Computed values

* NiLaSi₂ [Cmcm], r2SCAN-optimized geometry with lattice parameters c < a < b: LAK + Boltzmann transport with a constant mean free path (remark: the same calculation in r2SCAN missed its lab check; so anisotropic that a polycrystal's value can lie far from the mean) low-field ordinary Hall constant at 295 K for a field applied along the a direction (positive if hole-like) 3.44 ×10⁻¹⁰ m³/C, weak-field ordinary Hall coefficient at 295 K with the magnetic field along the b axis 0.482 ×10⁻¹⁰ m³/C, ordinary weak-field Hall coefficient at 295 K with the field along the c axis (negative for electron-like carriers) 1.77 ×10⁻¹⁰ m³/C, ordinary Hall effect (OHE) coefficient averaged over orientations at 295 K (weak field, negative for electrons) 1.90 ×10⁻¹⁰ m³/C
* Li2PtH2 [Immm], r2SCAN structure, axes a < b < c: r²SCAN + Boltzmann transport with a constant mean free path (remark: this method missed its lab check; the mean Hall coefficient's sign depends on the scattering that is assumed; so anisotropic that a polycrystal's value can lie far from the mean; numerically unsure, as it hardly conducts in one direction) low-field ordinary Hall constant at 295 K for a field applied along the a direction (positive if hole-like) -8.06 ×10⁻¹⁰ m³/C, weak-field ordinary Hall coefficient at 295 K with the magnetic field along the b axis 2.97 ×10⁻¹⁰ m³/C, ordinary weak-field Hall coefficient at 295 K with the field along the c axis (negative for electron-like carriers) 0.037 ×10⁻¹⁰ m³/C, ordinary Hall effect (OHE) coefficient averaged over orientations at 295 K (weak field, negative for electrons) -1.69 ×10⁻¹⁰ m³/C
* HgPd₅Se [P4/mmm], r2SCAN-relaxed structure: HSE06 + Boltzmann transport with a constant relaxation time (remark: the same calculation in r2SCAN missed its lab check on Hall coefficients for a constant mean free path; a component's sign depends on the scattering that is assumed) low-field ordinary Hall constant at 295 K for a field applied along the a direction (positive if hole-like) 7.51 ×10⁻¹⁰ m³/C, ordinary weak-field Hall coefficient at 295 K with the field along the c axis (negative for electron-like carriers) 1.06 ×10⁻¹⁰ m³/C, ordinary Hall effect (OHE) coefficient averaged over orientations at 295 K (weak field, negative for electrons) 5.36 ×10⁻¹⁰ m³/C
* CuZrSi [Pnma], r2SCAN cell and atomic positions, with c > a > b: LAK + Boltzmann transport with a constant relaxation time (remark: the same calculation in r2SCAN missed its lab check on Hall coefficients for a constant mean free path) low-field ordinary Hall constant at 295 K for a field applied along the a direction (positive if hole-like) 3.96 ×10⁻¹⁰ m³/C, weak-field ordinary Hall coefficient at 295 K with the magnetic field along the b axis 4.24 ×10⁻¹⁰ m³/C, ordinary weak-field Hall coefficient at 295 K with the field along the c axis (negative for electron-like carriers) 2.76 ×10⁻¹⁰ m³/C, ordinary Hall effect (OHE) coefficient averaged over orientations at 295 K (weak field, negative for electrons) 3.65 ×10⁻¹⁰ m³/C
* KAu4In2 [I4/mcm], r2SCAN structure: LAK + Boltzmann transport with a constant mean free path (remark: the same calculation in r2SCAN missed its lab check; so anisotropic that a polycrystal's value can lie far from the mean) low-field ordinary Hall constant at 295 K for a field applied along the a direction (positive if hole-like) -2.27 ×10⁻¹⁰ m³/C, ordinary weak-field Hall coefficient at 295 K with the field along the c axis (negative for electron-like carriers) 9.24 ×10⁻¹⁰ m³/C, ordinary Hall effect (OHE) coefficient averaged over orientations at 295 K (weak field, negative for electrons) 1.57 ×10⁻¹⁰ m³/C
* fluorite-type NiSi₂, r2SCAN-relaxed structure: HSE06 + Boltzmann transport with a constant mean free path (remark: the same calculation in r2SCAN missed its lab check; the mean Hall coefficient's sign depends on the scattering that is assumed) low-field ordinary Hall constant at 295 K (positive if hole-like) -0.863 ×10⁻¹⁰ m³/C
* Cu₄CsS₃ [P4/mmm], r2SCAN-relaxed structure: r²SCAN + Boltzmann transport with a constant relaxation time (remark: this method missed its lab check on Hall coefficients for a constant mean free path; so anisotropic that a polycrystal's value can lie far from the mean) low-field ordinary Hall constant at 295 K for a field applied along the a direction (positive if hole-like) 5.00 ×10⁻¹⁰ m³/C, ordinary weak-field Hall coefficient at 295 K with the field along the c axis (negative for electron-like carriers) 6.22 ×10⁻¹⁰ m³/C, ordinary Hall effect (OHE) coefficient averaged over orientations at 295 K (weak field, negative for electrons) 5.41 ×10⁻¹⁰ m³/C
* θ-Ga₂Cu, r2SCAN-relaxed structure: PBEsol + Boltzmann transport with a constant mean free path (remark: the same calculation in r2SCAN missed its lab check; a component's sign depends on the scattering that is assumed) low-field ordinary Hall constant at 295 K for a field applied along the a direction (positive if hole-like) -0.314 ×10⁻¹⁰ m³/C, ordinary weak-field Hall coefficient at 295 K with the field along the c axis (negative for electron-like carriers) 0.468 ×10⁻¹⁰ m³/C, ordinary Hall effect (OHE) coefficient averaged over orientations at 295 K (weak field, negative for electrons) -0.053 ×10⁻¹⁰ m³/C
* Zn₅Rh₈B₄ [Cmmm], r2SCAN-optimized geometry with lattice parameters c < a < b: r²SCAN + Boltzmann transport with a constant mean free path (remark: this method missed its lab check; so anisotropic that a polycrystal's value can lie far from the mean) low-field ordinary Hall constant at 295 K for a field applied along the a direction (positive if hole-like) 3.31 ×10⁻¹⁰ m³/C, weak-field ordinary Hall coefficient at 295 K with the magnetic field along the b axis 2.05 ×10⁻¹⁰ m³/C, ordinary weak-field Hall coefficient at 295 K with the field along the c axis (negative for electron-like carriers) -0.233 ×10⁻¹⁰ m³/C, ordinary Hall effect (OHE) coefficient averaged over orientations at 295 K (weak field, negative for electrons) 1.71 ×10⁻¹⁰ m³/C
* AgMo6Te6 [C2/m], r2SCAN structure, axes b < c < a: LAK + Boltzmann transport with a constant relaxation time (remark: the same calculation in r2SCAN missed its lab check on Hall coefficients for a constant mean free path; without dispersion, so weakly bound layers or chains may lie too far apart; the mean Hall coefficient's sign depends on the scattering that is assumed; so anisotropic that a polycrystal's value can lie far from the mean) ordinary Hall effect (OHE) coefficient averaged over orientations at 295 K (weak field, negative for electrons) -2.60 ×10⁻¹⁰ m³/C
* Sn₄P₃ [R3̄m], r2SCAN-relaxed structure: r²SCAN + spin-orbit coupling + Boltzmann transport with a constant mean free path (remark: the same calculation in r2SCAN missed its lab check; the mean Hall coefficient's sign depends on the scattering that is assumed) low-field ordinary Hall constant at 295 K for a field applied along the a direction (positive if hole-like) 1.95 ×10⁻¹⁰ m³/C, ordinary weak-field Hall coefficient at 295 K with the field along the c axis (negative for electron-like carriers) 3.51 ×10⁻¹⁰ m³/C, ordinary Hall effect (OHE) coefficient averaged over orientations at 295 K (weak field, negative for electrons) 2.47 ×10⁻¹⁰ m³/C
* Ni₄LuB [P6/mmm], r2SCAN-relaxed structure: HSE06 + Boltzmann transport with a constant mean free path (remark: the same calculation in r2SCAN missed its lab check; a component's sign depends on the scattering that is assumed; so anisotropic that a polycrystal's value can lie far from the mean) low-field ordinary Hall constant at 295 K for a field applied along the a direction (positive if hole-like) 0.886 ×10⁻¹⁰ m³/C, ordinary weak-field Hall coefficient at 295 K with the field along the c axis (negative for electron-like carriers) 2.22 ×10⁻¹⁰ m³/C, ordinary Hall effect (OHE) coefficient averaged over orientations at 295 K (weak field, negative for electrons) 1.33 ×10⁻¹⁰ m³/C
* 6R-CaSi₂, r2SCAN-relaxed structure: LAK + Boltzmann transport with a constant mean free path (remark: the same calculation in r2SCAN missed its lab check; so anisotropic that a polycrystal's value can lie far from the mean) low-field ordinary Hall constant at 295 K for a field applied along the a direction (positive if hole-like) 11.7 ×10⁻¹⁰ m³/C, ordinary weak-field Hall coefficient at 295 K with the field along the c axis (negative for electron-like carriers) -25.2 ×10⁻¹⁰ m³/C, ordinary Hall effect (OHE) coefficient averaged over orientations at 295 K (weak field, negative for electrons) -0.601 ×10⁻¹⁰ m³/C
* beta-Ni₄Mo, r2SCAN-relaxed structure: PBEsol + Boltzmann transport with a constant mean free path (remark: the same calculation in r2SCAN missed its lab check) low-field ordinary Hall constant at 295 K for a field applied along the a direction (positive if hole-like) 0.494 ×10⁻¹⁰ m³/C, ordinary weak-field Hall coefficient at 295 K with the field along the c axis (negative for electron-like carriers) 1.57 ×10⁻¹⁰ m³/C, ordinary Hall effect (OHE) coefficient averaged over orientations at 295 K (weak field, negative for electrons) 0.853 ×10⁻¹⁰ m³/C
* MoPt2-type Ni₂V, structure optimized with r2SCAN, axes chosen so that c > b > a: r²SCAN + Boltzmann transport with a constant mean free path (remark: this method missed its lab check; a component's sign depends on the scattering that is assumed; so anisotropic that a polycrystal's value can lie far from the mean) low-field ordinary Hall constant at 295 K for a field applied along the a direction (positive if hole-like) 0.540 ×10⁻¹⁰ m³/C, weak-field ordinary Hall coefficient at 295 K with the magnetic field along the b axis -0.248 ×10⁻¹⁰ m³/C, ordinary weak-field Hall coefficient at 295 K with the field along the c axis (negative for electron-like carriers) 0.774 ×10⁻¹⁰ m³/C, ordinary Hall effect (OHE) coefficient averaged over orientations at 295 K (weak field, negative for electrons) 0.355 ×10⁻¹⁰ m³/C
* BaSi [Cmcm], with b the longest axis and c the shortest: r²SCAN + Boltzmann transport with electron-phonon scattering (remark: this method missed its lab check on Hall coefficients for a constant mean free path; so anisotropic that a polycrystal's value can lie far from the mean; the functionals disagree on the Hall coefficient's sign) low-field ordinary Hall constant at 295 K for a field applied along the a direction (positive if hole-like) -33.3 ×10⁻¹⁰ m³/C, weak-field ordinary Hall coefficient at 295 K with the magnetic field along the b axis 102 ×10⁻¹⁰ m³/C, ordinary weak-field Hall coefficient at 295 K with the field along the c axis (negative for electron-like carriers) -27.6 ×10⁻¹⁰ m³/C, ordinary Hall effect (OHE) coefficient averaged over orientations at 295 K (weak field, negative for electrons) 13.6 ×10⁻¹⁰ m³/C, phonon-limited μH at 295 K (from directional averages) 20 cm²/Vs
* Au₂Nb₃ [I4/mmm], r2SCAN-relaxed structure: PBEsol + Boltzmann transport with a constant mean free path (remark: the same calculation in r2SCAN missed its lab check) low-field ordinary Hall constant at 295 K for a field applied along the a direction (positive if hole-like) 1.32 ×10⁻¹⁰ m³/C, ordinary weak-field Hall coefficient at 295 K with the field along the c axis (negative for electron-like carriers) 1.41 ×10⁻¹⁰ m³/C, ordinary Hall effect (OHE) coefficient averaged over orientations at 295 K (weak field, negative for electrons) 1.35 ×10⁻¹⁰ m³/C
* Pt2CdZn [P4/mmm], r2SCAN structure: r²SCAN + Boltzmann transport with a constant mean free path (remark: this method missed its lab check) low-field ordinary Hall constant at 295 K for a field applied along the a direction (positive if hole-like) 0.243 ×10⁻¹⁰ m³/C, ordinary weak-field Hall coefficient at 295 K with the field along the c axis (negative for electron-like carriers) 3.90 ×10⁻¹⁰ m³/C, ordinary Hall effect (OHE) coefficient averaged over orientations at 295 K (weak field, negative for electrons) 1.46 ×10⁻¹⁰ m³/C
* LuRuB4 [Pbam], r2SCAN structure, axes c < a < b: HSE06 + Boltzmann transport with a constant mean free path (remark: the same calculation in r2SCAN missed its lab check) low-field ordinary Hall constant at 295 K for a field applied along the a direction (positive if hole-like) -4.81 ×10⁻¹⁰ m³/C, weak-field ordinary Hall coefficient at 295 K with the magnetic field along the b axis -11.0 ×10⁻¹⁰ m³/C, ordinary weak-field Hall coefficient at 295 K with the field along the c axis (negative for electron-like carriers) -5.75 ×10⁻¹⁰ m³/C, ordinary Hall effect (OHE) coefficient averaged over orientations at 295 K (weak field, negative for electrons) -7.17 ×10⁻¹⁰ m³/C
* TlPt₅As [P4/mmm], r2SCAN-relaxed structure: r²SCAN + Boltzmann transport with a constant relaxation time (remark: this method missed its lab check on Hall coefficients for a constant mean free path; a component's sign depends on the scattering that is assumed) low-field ordinary Hall constant at 295 K for a field applied along the a direction (positive if hole-like) 9.19 ×10⁻¹⁰ m³/C, ordinary weak-field Hall coefficient at 295 K with the field along the c axis (negative for electron-like carriers) 8.89 ×10⁻¹⁰ m³/C, ordinary Hall effect (OHE) coefficient averaged over orientations at 295 K (weak field, negative for electrons) 9.09 ×10⁻¹⁰ m³/C
* CsCl-type RuHf: RPBE + Boltzmann transport with electron-phonon scattering (remark: the same calculation in r2SCAN missed its lab check on Hall coefficients for a constant mean free path) low-field ordinary Hall constant at 295 K (positive if hole-like) 14.7 ×10⁻¹⁰ m³/C, lattice-scattering-limited Hall mobility at 295 K 240 cm²/Vs
* Pd₃CdO₄ [Pm3̄n], r2SCAN-relaxed structure: r²SCAN + spin-orbit coupling + Boltzmann transport with a constant mean free path (remark: the same calculation in r2SCAN missed its lab check; it has a gap, or nearly one, in some functional, so may be no metal; the mean Hall coefficient's sign depends on the scattering that is assumed) low-field ordinary Hall constant at 295 K (positive if hole-like) -17.6 ×10⁻¹⁰ m³/C
* Hg₃Mg₅ [P6₃/mcm], r2SCAN-relaxed structure: PBEsol + Boltzmann transport with a constant mean free path (remark: the same calculation in r2SCAN missed its lab check) low-field ordinary Hall constant at 295 K for a field applied along the a direction (positive if hole-like) 4.60 ×10⁻¹⁰ m³/C, ordinary weak-field Hall coefficient at 295 K with the field along the c axis (negative for electron-like carriers) 2.14 ×10⁻¹⁰ m³/C, ordinary Hall effect (OHE) coefficient averaged over orientations at 295 K (weak field, negative for electrons) 3.78 ×10⁻¹⁰ m³/C
* α-Zr [P6₃/mmc], r2SCAN-relaxed structure: HSE06 + Boltzmann transport with a constant relaxation time (remark: the same calculation in r2SCAN missed its lab check on Hall coefficients for a constant mean free path) low-field ordinary Hall constant at 295 K for a field applied along the a direction (positive if hole-like) -2.00 ×10⁻¹⁰ m³/C, ordinary weak-field Hall coefficient at 295 K with the field along the c axis (negative for electron-like carriers) 1.68 ×10⁻¹⁰ m³/C, ordinary Hall effect (OHE) coefficient averaged over orientations at 295 K (weak field, negative for electrons) -0.776 ×10⁻¹⁰ m³/C